DFT results

## initially bare Al(111), then modified (added F: 4.8 per nm²), recoil ejection of AlF from the surface, kick along the outward normal to the group AlF as a whole with ligands that it shared with its neighbours, which has 8 Al-Al and 1 F-Al bonds to the surface and whose Al lies 4.36 Å below the highest atom, 0.83 nm² cell at 0 K, one trajectory after a recoil of 5.486 eV
r2SCAN molecular dynamics results
magnetic moment within the AlF's atomic spheres (at 12.57 fs): 0.00 μB
magnetic moment within the AlF's atomic spheres (at 25 fs): 0.00 μB
magnetic moment within the AlF's atomic spheres (at 38.59 fs): 0.00 μB
magnetic moment within the AlF's atomic spheres (at 59.81 fs): 0.00 μB
magnetic moment within the AlF's atomic spheres (at 88.81 fs): 0.00 μB
magnetic moment within the AlF's atomic spheres (at 118.23 fs): 0.05 μB